We ran ωB97M-V with measured sublimation enthalpies and rev-vdW-DF2's formation energy of the solid on the reaction MoI₄(g) + 6 Si₂Cl₆(g) → MoSi₂(s) + 6 SiCl₄(g) + 4 SiCl₃I(g), per MoI₄ consumed (remark: this method missed its lab check) and found that its heat of reaction at 298 K (ΔH) is -5.21 eV.
When the reaction WOF4(g) + H2(g) + 4/3 NH3(g) → W(s) + 2/3 N2(g) + H2O(g) + 4 HF(g) is calculated with CCSD(T) with measured sublimation enthalpies, the heat of reaction at 298 K (ΔH) is 2.11 eV.
We ran ωB97M(2) with measured sublimation enthalpies and rev-vdW-DF2's formation energy of the solid on the reaction 2 Ni(acac)2(g) + 7 AlI3(g) + 13/2 H2(g) → Ni2Al3(s) + 4 Al(acac)I2(g) + 13 HI(g) (acac: acetylacetonate) (remark: the same calculation in ωB97M-V missed its lab check) and found that its heat of reaction at 298 K (ΔH) is 0.31 eV.
We ran CCSD(T) with measured sublimation enthalpies on the reaction AlI3(g) + 1/4 [CuCl]4(g) → Cu(s) + AlClI2(g) + 1/2 I2(g) and found that its heat of reaction at 298 K (ΔH) is 0.23 eV.